Calculated properties

r2SCAN meta-GGA gives La2PdSiO6 (P212121) a calculated bandgap energy of 2.12 eV.

r2SCAN meta-GGA gives Fe2CoNi (Fm-3m) a total magnetic moment per atom of 2.20 μB/atom.

r²SCAN+rVV10 predicts that TaPtTe3 (P21/m) has an E_form of -0.38 eV/atom.

PBEsol+DMFT at 600 K with a fixed double counting, paramagnetic gives LiNb2VRh4Sb3Te (P-42m) (double counting: fixed, bands: pbesol, kelvin: 600) a DMFT bandgap Eg in the PM phase of 0.0 eV, a correlation-induced mass enhancement calculated with DMFT of 2.37, a DMFT Sommerfeld coefficient per mole of formula units of 31.8 mJ/(mol K²), a largest screened local moment along one axis from paramagnetic DMFT of 1.25 μ_B and a largest single-axis instantaneous local moment from dynamical mean-field theory of 2.22 μ_B.

BEEF-vdW predicts that Mn4PdPt3 (I4/mmm) (species: F2, start: crystal) has a −ΔE_rxn for F2 uptake of 7.25 eV per molecule and a first-step gravimetric F2 capacity of 1.7 %.

r²SCAN+rVV10 predicts that KLi2(OH)3 (P21/m) has a calculated bandgap energy of 5.49 eV.

r2SCAN meta-GGA predicts that LiMnCrS3 (R3c) has a volume per atom of 15.8 Å3/atom.

r2SCAN meta-GGA predicts that Mg3GeO5 (P21/m) has a ρ_calc of 4.04 g/cm3, an energy above the lowest-energy combination of other phases of 13 meV/atom and a cohesive energy per atom of 5.22 eV/atom.

r²SCAN+rVV10 gives Au2WSiTe5 (R3m) a total magnetic moment per atom of 0.00 μB/atom.

r²SCAN+rVV10 predicts that Mo5NiP2 (I4/mcm) has a calculated bandgap energy of 0.00 eV.

r2SCAN meta-GGA gives the (113) surface of Co3Ni4Pt (P4/mmm) an electron work function of 4.84 eV.

r2SCAN meta-GGA gives CrIrSi2 (P21/c) an E_form of -0.48 eV/atom.

r2SCAN meta-GGA predicts that VMnIn2 (P-1) (remark: the magnetic order is undecided) has a largest atomic magnetic moment of 3.23 μ_B, a magnetisation μ0M of 0.06 T and a spin polarization ratio at the Fermi energy (absolute value) of 6 %.

r2SCAN meta-GGA gives IrZn4C3 (Pc) a calculated bandgap energy of 0.00 eV.

r2SCAN meta-GGA predicts that YNiHfN3 (C2/m) has a total magnetic moment per atom of 0.00 μB/atom.

r2SCAN meta-GGA predicts that TiTaCr (Imma) has a largest atomic magnetic moment of 1.55 μ_B, a magnetisation μ0M of 0.00 T, a spin polarization ratio at the Fermi energy (absolute value) of 0.00 % and a FM stabilisation energy against the most favourable competing order of -40.1 meV per magnetic atom.

r²SCAN+rVV10 gives LaBiO2 (Cmcm) an E_form of -2.52 eV/atom.

HSE06 hybrid DFT gives TlSr4Hf12TaO32 (P1) a total magnetic moment per atom of 0.00 μB/atom.

r2SCAN meta-GGA gives BaCa2O3 (Pmma) an E_form of -3.02 eV/atom.

HSE06, with r²SCAN's spin-orbit correction predicts that CdAlSbTe (R3m) (light: sun, lifetime: 1, gap: HSE06, bands: semilocal) has a calculated band gap Eg in the photovoltaic cell of 1.55 eV.

r2SCAN meta-GGA predicts that TaN2 (C2/m) (without spin polarization) has a volume per atom of 15.2 Å3/atom.

r2SCAN meta-GGA gives ZnHfRuO6 (P2/c) a ρ_calc of 7.25 g/cm3, an energy above the lowest-energy combination of other phases of 71 meV/atom, a cohesive energy per atom of 5.44 eV/atom and a D(EF) of 0.22 per eV per atom.

r²SCAN+U predicts that RbFe5Ti5F36 (P2/m) has a largest atomic magnetic moment of 4.07 μ_B, a magnetisation μ0M of 0.00 T and a FM stabilisation energy against the most favourable competing order of -48 meV per magnetic atom.

DFT (PBEsol) gives La20Mn8AgC12Sb7 (Fm-3m) (remark: the magnetic order is undecided) a total magnetic moment per atom of 0.08 μB/atom.